Simulation summary

compound, space group, system, method, result
diamond cubic elemental silicon, -, "Sb on a lattice site neighboring Au on a lattice site, -1 charge state, S = 1/2, symmetry close to Cs", HSE06, combined contribution of all gold atoms to the net spin magnetisation 0.20 electrons; combined contribution of all antimony atoms to the net spin magnetisation 0.01 electrons; combined contribution of all silicon atoms to the net spin magnetisation 0.80 electrons
ordered Hf0.5Zr0.5O2, Pc, "Au atom occupying a Hf lattice site, polar orthorhombic, layer-by-layer Hf/Zr ordering on (001), defect charge 0, total spin 1/2, defect point group ≈ C1", HSE06, combined contribution of all gold atoms to the net spin magnetisation 0.34 electrons; combined contribution of all hafnium atoms to the net spin magnetisation 0.00 electrons; combined contribution of all oxygen atoms to the net spin magnetisation 0.67 electrons; combined contribution of all zirconium atoms to the net spin magnetisation -0.01 electrons